Calculated properties

Task: estimate the vdW-DF3-opt1 result for the (11-20) facet of CsTlZn2Sb2 (P-3m1, No. 164) (9.0 Å film) (remark: doubtful: it includes the strain energy of another functional's geometry).
Answer: surface energy per unit area 0.43 J/m^2

Task: estimate the r2SCAN meta-GGA result for a Re dopant on a Pd site (site 2 of 2) in D022 Pd3In (1 in 24).
Answer: cell length a 4.080 angstrom, lattice parameter c 7.685 angstrom, mean dopant–neighbour distance over the 12 closest atoms 2.801 angstrom and relative change in mean atomic volume 0.101 %

Task: estimate the DFT-LDA result for neutral antisite Fe on the Rh sublattice in FeRh2Al3 (P4/mmm, No. 123) (24-atom cell, from the pure elements) (remark: doubtful: it includes the strain energy of another functional's geometry).
Answer: E_form 1.77 eV

Task: estimate the M05 result for a vanadium dopant on a U site in Cs2US4 (I4/mmm, No. 139) (1 in 5).
Answer: net magnetic moment of the simulation cell (spin only) 1 Bohr magnetons and maximum site-projected spin moment 0.285 Bohr magnetons

Q: What does MACE-MPA-0 (machine-learned potential) give for a neutral Ta monovacancy in Ta2Pd9Zn (P4/mmm, No. 123) (24-atom cell, from the pure elements)?
A: The E_form is 2.28 eV.

Task: estimate the r²SCAN+SOC result for a neutral Pt self-interstitial in MgLaPt4Al2 (R-3m, No. 166) (32-atom cell).
Answer: electronic density of states near the Fermi level (within about 0.4 eV) 0.360 states/eV per atom

Task: estimate the GGA-PBEsol result for a S dopant on a Br site in Tl2ZrCl4Br2 (C2/m, No. 12) (1 in 8).
Answer: net magnetic moment of the simulation cell (spin only) 1 Bohr magnetons and maximum site-projected spin moment 0.405 Bohr magnetons

Q: What does PBEsol+SOC give for NdAlSi2 (P-3m1, No. 164)?
A: The electronic density of states near the Fermi level (within about 0.4 eV) is 1.628 states/eV per atom, the maximum site-projected spin moment is 2.991 Bohr magnetons and the largest magnitude of the atomic orbital moment μL is 2.193 Bohr magnetons.

Q: What does N12-SX give for Si substituting for Al in Cd4Al6O12Te (I-43m) (1 in 12) (remark: doubtful)?
A: The net magnetic moment of the simulation cell (spin only) is 1 Bohr magnetons.

Task: estimate the GGA-PBEsol result for an Al dopant on a Hg site (3-fold site) in Cs2Hg3Sn2S8 (P-1, No. 2) (1 in 6).
Answer: cell length a 6.777 angstrom, unit-cell edge length b 7.880 angstrom, lattice parameter c 9.194 angstrom, mean dopant–neighbour distance over the 3 closest atoms 2.263 angstrom and relative change in mean atomic volume -0.759 %

Task: estimate the r²SCAN+D3(BJ) result for ordered NiNb2S4Te1.5Se0.5 (P1, No. 1).
Answer: alloy formation enthalpy from the C2/m parent compounds NiNb2S4Se2 and NiNb2S4Te2 0.520 meV/atom

Task: estimate the OFR2 result for an In dopant on an Al site in Ti3AlB4 (Pmmm, No. 47) (1 in 4).
Answer: electronic density of states near the Fermi level (within about 0.4 eV) 0.451 states/eV per atom

Task: estimate the HSE06 hybrid DFT result for the (010) facet of Pb2SnS3 (Pmmn, No. 59) (12.4 Å film).
Answer: theoretical minimum direct band gap 1.952 eV

Task: estimate the DFT-LDA result for neutral antisite Se on the Ag sublattice in Ag4SnSe5 (I4/m, No. 87) (40-atom cell).
Answer: electronic density of states near the Fermi level (within about 0.4 eV) 0.435 states/eV per atom

Task: estimate the r²SCAN+D3(BJ) result for an isolated sheet of Sb2SSeTe (Cm, No. 8) (1 layer) (remark: doubtful).
Answer: ionisation energy 5.62 eV

Q: What does r²SCAN+SOC give for a neutral Cd monovacancy (site 2 of 4) in ordered Cd0.8Zn0.2S0.6Se0.4 (Cm, No. 8) (30-atom cell, from the pure elements) (remark: doubtful: it includes the strain energy of another functional's geometry)?
A: The E_form is 3.80 eV.

Q: What does GGA-PBEsol give for a neutral Gd monovacancy (site 1 of 2) in Gd2V2O7 (P-1, No. 2) (44-atom cell) (remark: not the ground state)?
A: The average displacement of first-nearest-neighbor atoms away from the defect site is 0.266 angstrom and the largest atomic shift in the host crystal is 0.812 angstrom.

Task: estimate the optB86b-vdW result for the (10-10) facet of Hf3Ti3Ge2Si (P-62m, No. 189) (12.1 Å film).
Answer: electronic density of states near the Fermi level (within about 0.2 eV) 0.918 states/eV per atom

Q: What does HSE06 hybrid DFT give for LaPtSbO6 (P312, No. 149)?
A: The V/N is 13.8 Å3/atom.

Task: estimate the r2SCAN meta-GGA result for the (100) facet of ferruccite (sodium fluoroborate) (10.2 Å film).
Answer: surface energy per unit area 0.16 J/m^2

Q: What does PBE0 give for a Se dopant on a F site (next to 1 Hf and 1 Li) in Li2CaHfF8 (I-4, No. 82) (1 in 32)?
A: The theoretical max. energy gap near EF is 3.253 eV, the theoretical electronic gap between occupied and empty levels is 2.924 eV, the net magnetic moment of the simulation cell (spin only) is 1 Bohr magnetons and the maximum site-projected spin moment is 0.546 Bohr magnetons.

Q: What does TASK give for Tl2SeI4 (I4/mmm)?
A: The harmonic mean of the directional hole effective masses is 1.315 mₑ.

Q: What does GGA-PBEsol give for Sb substituting for Si (site 1 of 2) in Ti2Si3 (Fmmm) (1 in 18)?
A: The energy of substitution is 0.54 eV.

Q: What does DFT-LDA give for the (110) facet of MgAgSn (I4/mmm, No. 139) (9.0 Å film)?
A: The electronic density of states near the Fermi level (within about 0.2 eV) is 0.282 states/eV per atom.